Ir4 cluster adsorbed on clean TiN(100), lowest-energy structure found, unreacted with the surface
functional: r²SCAN+rVV10
remark: this method missed its lab check
binding energy per atom against isolated adatoms (positive if bound): 1.08 eV
energy to detach one atom as an isolated adatom: 1.88 eV
energy per atom relative to the bulk metal: 1.83 eV
binding energy per atom against free atoms (positive if bound): 5.75 eV
energy to split into adsorbed clusters of 2 and 2 atoms: 2.38 eV

Ir_2 on Si(100)-(2×1) fully terminated by H at one H per dimer atom, lowest-energy configuration found, surface reaction allowed
functional: rev-vdW-DF2
remark: the same calculation in r2SCAN+rVV10 missed its lab check; it reacts with the surface, and a lower structure may well be missing
binding energy per atom against isolated adatoms (positive if bound): 0.23 eV
energy per atom relative to the bulk metal: 1.61 eV
binding energy per atom against free atoms (positive if bound): 6.10 eV

Cu_2/hydroxylated α-Al2O3(0001) with 15.3 μ-OH per nm², lowest-energy structure found, unreacted with the surface
functional: PBEsol
remark: the same calculation in r2SCAN+rVV10 missed its lab check; may include a change of the surface itself; a cluster changed between flat and heaped in this method
binding energy per atom against isolated adatoms (positive if bound): 1.00 eV
energy to detach one atom as an isolated adatom: 2.00 eV
energy per atom relative to the bulk metal: 2.14 eV
binding energy per atom against free atoms (positive if bound): 1.94 eV

a 4-atom Ni cluster on θ-TaN(0001), with a full layer of NH in the places of the next N, lowest form found, unreacted with the surface
functional: PBEsol
remark: the same calculation in r2SCAN+rVV10 missed its lab check; rests on an intact structure that is metastable against reacting with the surface; an idealized termination
binding energy per atom against isolated adatoms (positive if bound): 0.29 eV
energy per atom relative to the bulk metal: 1.89 eV
binding energy per atom against free atoms (positive if bound): 3.57 eV
energy to split into adsorbed clusters of 2 and 2 atoms: 3.12 eV

adsorbed platinum cluster of 5 atoms on graphene, lowest-energy structure found, unreacted with the surface
functional: rev-vdW-DF2
remark: the same calculation in r2SCAN+rVV10 missed its lab check
binding energy per atom against isolated adatoms (positive if bound): 1.65 eV
energy to detach one atom as an isolated adatom: 2.51 eV
energy per atom relative to the bulk metal: 2.38 eV
energy to split into adsorbed clusters of 3 and 2 atoms: 3.16 eV

Ti_2 cluster adsorbed on the α-cristobalite SiO2(101) surface at a coverage of 4.9 single silanols/nm², lowest-energy structure found, unreacted with the surface
functional: PBEsol
remark: the same calculation in r2SCAN+rVV10 missed its lab check; may include a change of the surface itself; an atom lies within the surface; rests on an intact structure that is metastable against reacting with the surface; the flat form isn't level
binding energy per atom against isolated adatoms (positive if bound): 1.88 eV
energy to detach one atom as an isolated adatom: 3.77 eV
energy per atom relative to the bulk metal: 2.59 eV
binding energy per atom against free atoms (positive if bound): 3.23 eV

a 5-atom Pd cluster on Ru(0001), lowest form found, unreacted with the surface
functional: r²SCAN+rVV10
remark: this method missed its lab check
binding energy per atom against isolated adatoms (positive if bound): 0.31 eV
binding energy per atom against free atoms (positive if bound): 4.42 eV
energy to split into adsorbed clusters of 3 and 2 atoms: 0.69 eV

W3 cluster adsorbed on clean TaC(100), lowest-energy structure found, unreacted with the surface
functional: r²SCAN+rVV10
remark: this method missed its lab check
binding energy per atom against isolated adatoms (positive if bound): 1.52 eV
energy to detach one atom as an isolated adatom: 2.20 eV
energy per atom relative to the bulk metal: 2.55 eV
binding energy per atom against free atoms (positive if bound): 5.81 eV

Al_4 cluster on 1L-WSe2, lowest-energy structure found, unreacted with the surface
functional: PBEsol
remark: the same calculation in r2SCAN+rVV10 missed its lab check
binding energy per atom against isolated adatoms (positive if bound): 0.92 eV
energy to detach one atom as an isolated adatom: 1.91 eV
energy per atom relative to the bulk metal: 1.64 eV
binding energy per atom against free atoms (positive if bound): 2.17 eV
energy to split into adsorbed clusters of 2 and 2 atoms: 2.54 eV

a 5-atom Zn cluster on bare monoclinic HfO2(-111), lowest form found, unreacted with the surface
functional: PBEsol
remark: the same calculation in r2SCAN+rVV10 missed its lab check
binding energy per atom against isolated adatoms (positive if bound): 0.33 eV
energy to detach one atom as an isolated adatom: 0.49 eV
energy per atom relative to the bulk metal: 0.88 eV
binding energy per atom against free atoms (positive if bound): 0.71 eV
energy to split into adsorbed clusters of 3 and 2 atoms: 0.69 eV

Ir_4 cluster on 1L-WS2, lowest-energy structure found, unreacted with the surface
functional: HSE06+D3(BJ)//r²SCAN+rVV10
remark: the same calculation in r2SCAN+rVV10 missed its lab check
binding energy per atom against isolated adatoms (positive if bound): 1.29 eV
binding energy per atom against free atoms (positive if bound): 4.03 eV

cluster of 4 Ni atoms on Rh(111), lowest-energy structure found, unreacted with the surface
functional: PBEsol
remark: the same calculation in r2SCAN+rVV10 missed its lab check
binding energy per atom against isolated adatoms (positive if bound): 0.44 eV
energy to detach one atom as an isolated adatom: 0.65 eV
energy per atom relative to the bulk metal: 0.73 eV
binding energy per atom against free atoms (positive if bound): 4.73 eV
energy to split into adsorbed clusters of 2 and 2 atoms: 1.05 eV

cluster of 4 Pt atoms on Cu(100), lowest-energy structure found, unreacted with the surface
functional: PBEsol
remark: the same calculation in r2SCAN+rVV10 missed its lab check; a larger cell may hold a lower, longer shape
binding energy per atom against isolated adatoms (positive if bound): 0.32 eV
energy to detach one atom as an isolated adatom: 0.22 eV
energy per atom relative to the bulk metal: 0.50 eV
energy to split into adsorbed clusters of 2 and 2 atoms: 0.69 eV

a 2-atom Al cluster on monolayer h-BN, lowest form found, unreacted with the surface
functional: rev-vdW-DF2
remark: the same calculation in r2SCAN+rVV10 missed its lab check
binding energy per atom against isolated adatoms (positive if bound): 0.71 eV
energy to detach one atom as an isolated adatom: 1.42 eV
energy per atom relative to the bulk metal: 2.31 eV
binding energy per atom against free atoms (positive if bound): 1.03 eV